First-principles data

HSE06+D3(BJ) predicts that an O vacancy near the a-Al2O3/SnO(001) interface (1.5 Å deep in the a-Al2O3 layer measured from interface 2, bonded to 3 Al) (remark: one site in one model) has a net spin moment (charge state +1) of 1 μB, a shortest distance across the vacancy, Al-Al (charge state +1) of 3.12 Å and a largest Hirshfeld spin of one atom, on Al (charge state +1) of 0.30 μB.
DD-r²SCAN gives the complex formed by Sc incorporated on the La sublattice and a La vacancy defect (Sc_La–Vac_La) in hexagonal La2O3 (ground-state configuration along the migration path) (remark: a rival form or path lies close; not checked against measurements) a relaxation volume (charge -3, Fermi level at the valence band top) of 1.2 Å³ and a relaxation volume (charge -3, Fermi level at the conduction band bottom) of -0.2 Å³.
r²SCAN ΔSCF on r²SCAN+rVV10 geometries gives an O atom (bonded to C, and to Zr of the surface) of intact adsorbed CF3COOH on bare m-ZrO2(-111) surface (surface coverage 0.75 nm⁻²) (remark: its lab check passed, but had no case like this; at best metastable, as a reacted form is lower; a bond of the surface opens) a core-level O 1s binding energy (from the vacuum level of the adsorbate-free surface, calibrated to one measured line) of 536.47 eV, a core-level O 1s binding-energy shift (relative to the substrate's own line) of 1.32 eV, an initial-state part of the O 1s shift (relative to the substrate's own line) of 0.15 eV and a final-state (screening) part of the O 1s shift (relative to the substrate's own line) of 1.17 eV.
RPBE//rev-vdW-DF2 predicts that the reaction SiH2I2* → SiH2I* + I* on Si-terminated IrSi(011) (axes b < a < c) precovered with 8.9 Cl per nm² (1.57 nm² cell) (remark: any barrier to entering the layer is left out; DFT didn't follow the whole path) has an energy of the transition state relative to the gas-phase reactant of 2.44 eV.
PBEsol on r²SCAN geometries gives an V atom occupying an Ti site in amorphous Ti35Al15N50 (site-averaged) (remark: not checked against measurements; a learned potential made the glass; sites were chosen for an easy hop of the host's atom) a barrier to hop into a neighbouring Ti vacancy of 1.03 eV.
PBEsol on HSE06 geometries predicts that the complex formed by C incorporated on the B sublattice and a N vacancy defect (C_B–Vac_N) in cubic BN (charge +1, spin 1/2, about C3v symmetry, nucleus: B with 4 N at 1.55 to 1.59 Å, 2.54 Å from the atom with the most spin, mean of 6 alike) has an isotropic ¹¹B hyperfine coupling a of 1.48 MHz, an axial ¹¹B hyperfine coupling b (A∥ = a + 2b) of 1.01 MHz, a quadrupole coupling eQVzz/h of ¹¹B of 0.42 MHz and a net spin on the atom (in its Voronoi cell) of 0.002 electrons.
transition-state theory on r²SCAN+rVV10 gives the reaction SiCl3* + H* → SiCl2* + HCl(g) (elimination from an adsorbed fragment; the group's Cl leaves with the other site's H, and its Si atom bonds to that site) at the two atoms of one dimer (Ge-SiCl3 and Ge-H) on otherwise hydrogen-terminated Ge(001) 2x1 surface (slab model with a 2.56 nm² lateral cell) (remark: not checked against measurements) a log10 of the rate constant of crossing the barrier in s⁻¹ (300 °C) of -10.2, a log10 of the rate constant of crossing the barrier in s⁻¹ (400 °C) of -6.6 and a log10 of the rate constant of crossing the barrier in s⁻¹ (500 °C) of -3.9.
PBEsol at r²SCAN's lattice predicts that B on Ga's site next to interstitial H in zinc-blende GaAs (F-43m) (charge +1, Cs symmetry, local vibrational mode: the 3rd highest of 6) (remark: the structure may be metastable in r2SCAN) has a harmonic wavenumber (64-site cell, one k-point) of 513 cm-1.
PBEsol predicts that RP-structured Ca5Hf4O13 (stress-free crystal, space group 36 (Cmc21), undistorted RP cell directions, a no longer than b) has a lattice constant a of 3.990 Å, a lattice constant b of 3.990 Å, a lattice constant c of 35.582 Å and a volume per formula unit of 283.12 Å³.
rev-vdW-DF2 gives atomic C adsorbed on Ru/Si-terminated CsCl-type RuSi(110) precovered with 12.3 Si per nm² (0.97 nm² cell) (remark: this method missed its lab check on clean surfaces) a formation energy (against CH4(g) and H2(g)) of 1.97 eV and a change in adsorption energy from the clean surface (positive if weaker) of -0.22 eV.
rev-vdW-DF2//r²SCAN+rVV10 gives the ligand transfer F* + SnCl4 → Cl* + SnFCl3, which hands Cl to a top In atom (originally bonded to 3 O and 3 F) on fluorinated (111) surface of cubic bixbyite In2O3, 3.4 F atoms/nm² (periodic surface cell, 1.78 nm² in area) (remark: not checked against measurements) a reaction energy (from the separated reactants to the separated products) of -0.03 eV, a reaction energy (from the separated reactants to the adsorbed products, before desorption) of -1.05 eV and a desorption energy of the gaseous product of 1.02 eV.
HISS predicts that the complex formed by a substitutional Bi atom and the Si self-interstitial (Bi_Si–Si_i) in diamond cubic Si (Fd-3m, no. 227) (M_tot = 1 μ_B at q = +2, M_tot = 0 μ_B at q = +1, metastable state at q = +2) (remark: one charge is never the lowest (negative U); the pair isn't bound at some charges; one vibration describes it poorly; such barriers missed their lab check, and real ones can be far lower) has a Marcus capture barrier (electron capture at charge +2) of 0.42 eV, a classical capture barrier from the configuration-coordinate curves (hole capture at charge +1) of 0.00 eV and a Marcus capture barrier (hole capture at charge +1) of 0.00 eV.
HSE06 ΔSCF predicts that a Ga atom (bonded to 6 O at 1.88 to 2.11 Å; bonded to the added O; 5.4 Å into the amorphous InGaZnO4 from the interface) at interstitial O (charge -2; 6.4 Å into the amorphous InGaZnO4 from the interface) in a stack of a-Al2O3 on a-InGaZnO4 (remark: atoms' shifts narrowly missed their lab check; one small model of the interface; includes a wider rearrangement of the stack) has a core-level Ga 2p binding-energy shift (relative to the mean line inside the amorphous InGaZnO4 without the defect) of -0.90 eV.
HSE06-D3//r²SCAN+rVV10 predicts that W(CO)6 adsorbate on a clean bixbyite Y2O3(111) slab (0.52 intact molecules per nm²) (remark: not checked against measurements) has an adsorption energy (negative if bound) of -2.28 eV.
r²SCAN predicts that a single interstitial Ru atom in a-ZrSiO4 (in the +1 charge state, mean over the most stable site of each cell) (remark: a learned potential made the glass) has a Bader charge of Ru of 0.76 e and a net spin moment of 1 μB.
LDA predicts that a 5-layer stack of InSe in AbbA BccB CaaC AbbA CaaC stacking (stacking sequence read from the bottom up, capital letters denote anions) (remark: not checked against measurements) has a lattice constant (fixed at the lone layer's) of 3.951 Å, an electrostatic potential step (vacuum above minus below) of -19.4 mV and an out-of-plane 2D polarization (positive upward) of -0.172 pC/m.
r²SCAN predicts that a self-supporting film (orientation (110), thickness 1.14 nm) of TiSi2 (Cmcm, no. 63) (atomic layers: 20, termination: Si on both faces, as-cut spacing to next Si layer: 0.40 Å) (remark: this method missed its lab check on elements' work functions) has a work function of 5.02 eV.
r²SCAN predicts that an O atom (bonded to 1 Ga and 3 Zn; 3.55 Å from the defect) at an O vacancy holding one H (charge -1; as H on metal; the missing O was bonded to 1 Ga and 2 Zn; nearest metals Zn at 1.6 Å, Ga at 1.7 Å, Zn at 2.1 Å, Zn at 3.2 Å and Ga at 3.3 Å) in a-In–Ga–Zn–O with cation ratio In:Ga:Zn = 1:1:2 (remark: such values missed their lab check; a learned potential made the glass; it may ionize in a larger cell; metals trap two of the electrons, and in HSE06 such forms are almost never as stable as charge +1) has a quadrupole coupling C_Q of ¹⁷O of 1.90 MHz and a field-gradient asymmetry η of 0.85.
r²SCAN molecular dynamics predicts that the recoil ejection of Cl from the surface of initially clean Al(111) with 3.6 Cl atoms added per nm² (kick along the outward normal to the Cl atom, which has 1 Cl-Al bond to the surface and is outermost, 0.83 nm² cell at 0 K, one trajectory after a recoil of 4.139 eV, the departing fragment being the kicked atoms with any ligands that hung on them, less any that have broken away) has a rise of the departing fragment (at 12.92 fs) of 0.59 Å, a rise of the departing fragment (at 24.31 fs) of 1.03 Å, a rise of the departing fragment (at 41.51 fs) of 1.53 Å, a rise of the departing fragment (at 88.75 fs) of 2.01 Å and a rise of the departing fragment (at 120.57 fs) of 2.55 Å.
HSE06 on r²SCAN geometries gives Ge_P at the B core of the 30° Shockley partial dislocation in BP (F-43m, no. 216) (Burgers vector 1/6⟨112⟩, line along ⟨110⟩, glide plane (111), core structure: glide set, with its core atoms paired along the line, one defect per 12.8 Å of line) (remark: not checked against measurements) a most stable charge state (at the core, Fermi level at mid-gap) of -1 e and a most stable charge state (in the bulk, Fermi level at mid-gap) of -1 e.
RPBE predicts that TaC (Fm-3m, no. 225) (under uniaxial tension along [110], all other stress components relaxed) (remark: past the first instability in r2SCAN) has a true tensile stress (at 10% tensile strain) of 36.2 GPa, a true tensile stress (at 12.5% tensile strain) of 41.7 GPa, a true tensile stress (at 15% tensile strain) of 45.8 GPa, a true tensile stress (at 17.5% tensile strain) of 48.6 GPa, a true tensile stress (at 20% tensile strain) of 50.3 GPa and a true tensile stress (at 22.5% tensile strain) of 51.7 GPa.
RPBE//r²SCAN+rVV10 predicts that the etch step (*NH)(*O)SiF2 + HF(g) + H2O(g) → (*NH)SiF3 + *OH + H2O(g) (HF breaking the Si-O back bond, with H2O as the proton's relay; once the site has reacted with 1 HF) on amorphous Si2N2O with NH2, OH and NH surface densities of 1.7, 3.4 and 3.4 nm⁻², respectively (reactive Si, pre-reaction bond lengths F 1.58, F 1.60, O 1.62, N 1.68 Å, 1.62 Å bond broken, 1.18 nm² supercell) (remark: not checked against measurements; its edge-sharing tetrahedra may be unusually reactive; one patch of a glass that a learned potential made; one site of one small amorphous model; the surface is metastable, as it has a lower form) has a reaction energy (from the separated reactants to the separated products) of -0.22 eV and a reaction energy (from the separated reactants to the adsorbed products, before desorption) of -0.04 eV.
DD-PBE0 on HSE06 geometries gives Ca on Ga's site in wurtzite GaN (P63mc) (charge 0, spin 1/2, about Cs symmetry, nucleus: N with 3 Ga at 1.96 to 1.98 Å and 1 Ca at 2.26 Å, with the most spin) an isotropic ¹⁴N hyperfine coupling a of 24.9 MHz, an axial ¹⁴N hyperfine coupling b (A∥ = a + 2b) of 34.0 MHz, a quadrupole coupling eQVzz/h of ¹⁴N of 3.55 MHz and a net spin on the atom (in its Voronoi cell) of 0.717 electrons.
r²SCAN+rVV10//rev-vdW-DF2 predicts that the dissociation of adsorbed CCHCHCC to adsorbed CHCHC and C2 on Sc/Si-terminated ScSi(010) (c < a < b setting) (remark: the same calculation in rev-vdW-DF2 missed its lab check) has an activation barrier from the adsorbed reactant of 0.96 eV.